Calculated properties

With r2SCAN, we obtain for beta-BaCu$_2$S$_2$ (uniaxially strained by -0.75% along [110]) a theoretical band-gap energy of 0.72 eV. In experiments on unstrained BaCu2S2 (phase not stated), the band gap is 2.3 eV.
With HSE06, we obtain for TiRuRhIn [No. 216] a theoretical band-gap energy of 0.00 eV.
Calculations on VRh3 [Pm-3m] (-0.8% biaxial strain in the (001) plane) with HSE06 yield a theoretical band-gap energy of 0.00 eV.
Calculations on La$_4$PtSe$_3$ [No. 65] (uniaxially strained by -0.5% along [010]) with vdW-DF yield a theoretical band-gap energy of 0.00 eV.
With LAK, we obtain for oxammite (C$_2$H$_{10}$N$_2$O$_5$) a theoretical band-gap energy of 3.83 eV.
Calculations on AlAu3O6 [C2/m] (-0.5% uniaxial strain along [010]) with DD-r2SCANH yield a theoretical band-gap energy of 2.36 eV.
Calculations on TaTiSe4 [P2/m] with HSE06+D3(BJ) yield a theoretical band-gap energy of 0.00 eV.
Calculations on C$_{14}$H$_8$S$_2$ [No. 14] with SCC-DFTB+LJ (tight binding) yield a theoretical band-gap energy of 2.89 eV.